Crystal & Space group & Case & Method & Remark & Result \\
\hline
InClBr₂ & C2 & - & HSE06+D3 & - & volume 31.2 Å³ per atom \\
Zn₂Hg₄CdMgTe₈ & Cm & - & PET-MAD-S 1.6 (machine-learned potential) & - & G_H 12.23 GPa; isotropic Young's modulus in the Voigt–Reuss–Hill (VRH) scheme 33.27 GPa; maximum zone-centre vibrational frequency of the computational cell 262.1 cm-1; mixing enthalpy with respect to P3m1 CdHg₂ZnTe₄ and P3m1 MgHg₂ZnTe₄ -0.733 meV per atom; Poisson's ratio (Voigt–Reuss–Hill average) 0.360; longitudinal sound speed in the polycrystalline material 2.942 km/s \\
W₃TaS₂Se₆ & Pmm2 & neutral Se vacancy (site 1 of 3), 24-atom supercell, elemental reference states & vdW-DF2 & doubtful: it includes the strain energy of another functional's geometry & defect formation enthalpy ΔH_f 1.90 eV \\
Al₂Ga₃P₄Sb & Imm2 & - & DFT (LDA) & doubtful: it includes the strain energy of another functional's geometry & enthalpy of formation -0.39 eV per atom \\